## bare W(110) versus amorphous Si3N4 with 4.3 NH2 and 4.3 NH per nm², initial uptake of WCl5 after the inhibitor acetylacetone (enol) (100 Pa; a full layer wherever it stays), precursor at 10 Pa
transition-state theory on optB88-vdW//r2SCAN+rVV10 (no better than guessing on published processes) results
remark: r2SCAN+rVV10 missed its lab check on sticking probabilities; first steps on ideal surfaces, not a film's selectivity; one patch of a glass that a learned potential made; the limits are for a further step that takes 1 s or no time; the slab has a lower form; this approach missed its lab check on selectivity; uptake on W(110) is rough
lower limit of log_10[R_uptake(W(110))/R_uptake(Si3N4)] at 250 °C: -11.8
lower limit of log_10[R_uptake(W(110))/R_uptake(Si3N4)] at 400 °C: 10.6
lower limit of log_10[R_uptake(W(110))/R_uptake(Si3N4)] at 550 °C: 6.5
upper limit of log10(R_W(110)/R_Si3N4) for uptake at 250 °C: 23.0
upper limit of log10(R_W(110)/R_Si3N4) for uptake at 400 °C: 18.2
upper limit of log10(R_W(110)/R_Si3N4) for uptake at 550 °C: 15.2